crystal	symmetry	case	theory	remark	highest-frequency Γ mode without LO–TO splitting [cm-1]
Ba₃SnS₄	Pmm2	under 8 GPa	r2SCAN	without LO-TO splitting	293
PbSb₂SnO₆	R3	-	HSE06	without LO-TO splitting	715
Ba₄Li₃AgSb₄	Imm2	-	PBEsol	without LO-TO splitting	354
PbSn₃Se₄	Cmmm	-	PBEsol	without LO-TO splitting	147
Ag7Sn	Fm-3m	-	HSE06	without LO-TO splitting	158
MnFe2Al	Fm-3m	on the lattice of MnFe2Ga	PET-OMat-S (machine-learned potential)	without LO-TO splitting	366
Li₃TaSe₂Te₂	Cmm2	uniaxial strain ∥ [010]: -0.75%	r2SCAN	without LO-TO splitting	383
BaGaAlSe4	P4/nbm	-0.75% biaxial strain in the (001) plane	r2SCAN	without LO-TO splitting	397